First-principles data

We ran DFT (PBEsol) on CsPbBr$_{2}$Cl (Cmc2$_{1}$, no. 36) and found that its longitudinal wave speed c$_{L}$ in a polycrystal is 2.295 km s⁻¹, its polycrystalline transverse sound velocity is 1.181 km s⁻¹ and its Debye temperature Θ$_{D}$ from the average sound velocity is 119.7 K.
We ran DFT (PBEsol) on LiAgCdSiSe$_{3}$Te (P1, no. 1) and found that its longitudinal wave speed c$_{L}$ in a polycrystal is 3.486 km s⁻¹, its polycrystalline transverse sound velocity is 1.709 km s⁻¹ and its Debye temperature Θ$_{D}$ from the average sound velocity is 194.3 K.